compound	space group	system	functional	near-Fermi-level density of states (DOS, window half-width ≈ 0.4 eV) [states/eV per atom]
Ga6N5As	P3m1	neutral nitrogen monovacancy (site 2 of 5), cell size N_atoms = 36	vdW-DF-C09	0.202
WTeCr2O12	P4	-	DFT (PBEsol)	0.136